GaIn3Se3S, neutral sulfur-on-indium antisite defect (next to 1 Ga and 3 Se) in a sheet, 32-atom supercell
functional: HSE06
remark: doubtful
EA: 5.19 eV

Cu4Sn3SiP8 [C2]
functional: r²SCAN
Cu–neighbour distance averaged over the 4 closest atoms: 2.266 Å

perovskite NiKF3, neutral nickel monovacancy, 40-site supercell, all Δμ = 0 relative to the elemental phases
functional: TPSS
remark: doubtful: it includes the strain energy of another functional's geometry
formation enthalpy: 2.86 eV

Ni2Sc3Mg2, (110) thin film, ca. 11 Å thick, in the ordered crystal's own setting, outermost Mg sites occupied by In
functional: r²SCAN
magnetization M: 0.09 μB per atom

wurtsalt ZrZnN2, substitutional germanium on the nitrogen site (6-fold site), 1 out of 18
functional: PBEsol
total magnetization of the cell: 1 μB
maximum site-projected spin moment: 0.228 μB

trigonal Al4GaIn3N8 [P3m1], neutral lithium interstitial defect, 48-atom supercell
functional: TASK
remark: doubtful
total magnetization of the cell: 0.125 μB
maximum site-projected spin moment: 0.009 μB

rhombohedral NbLiO2 [R3m], substitutional tantalum on the niobium site, 1 out of 13
functional: SOGGA
remark: doubtful: it includes the strain energy of another functional's geometry
ΔE_sub: 0.12 eV

orthorhombic RhWNb14 [Cmmm]
functional: r²SCAN
average DOS within approximately ±0.4 eV of the Fermi level: 1.038 states/eV per atom